We ran rev-vdW-DF2 on *WO2Cl → *WOCl + *O over W(110) and found that its W-O distance in the transition state (breaking bond) is 3.10 Å, its magnitude of the transition state's imaginary frequency (rigid slab) is 165 cm-1, its net Bader charge on the adsorbate in the transition state is -1.65 e and its zero-point correction to the forward barrier is -0.01 eV. We ran rev-vdW-DF2 on WOF2(ads) → WF2(ads) + O(ads) on Si-terminated tetragonal WSi2(112) and found that its W-O distance in the transition state (breaking bond) is 2.74 Å, its magnitude of the transition state's imaginary frequency (rigid slab) is 55 cm-1, its net Bader charge on the adsorbate in the transition state is -1.58 e and its zero-point correction to the forward barrier is -0.01 eV.